Calculated properties

r2SCAN+U predicts that Y2MnPdO6 in P21/c has an elastic constant C46 of -3.6 GPa.
r2SCAN gives Ca4Pd3Au in Pmm2 an elastic constant C11 of 67.5 GPa, an elastic constant C12 of 44.1 GPa, an elastic constant C13 of 33.1 GPa, an elastic constant C22 of 82.1 GPa, an elastic constant C23 of 48.7 GPa and an elastic constant C33 of 89.2 GPa.
r2SCAN predicts that Ca5YS6 in C2/m has an elastic constant C44 of 56.4 GPa, an elastic constant C55 of 56.1 GPa, an elastic constant C66 of 46.7 GPa, an elastic constant C15 of -13.3 GPa, an elastic constant C25 of 13.7 GPa and an elastic constant C35 of 0.1 GPa.
r2SCAN+rVV10 gives YSb2 in Cmce an elastic constant C44 of 33.5 GPa, an elastic constant C55 of 24.5 GPa and an elastic constant C66 of 25.7 GPa.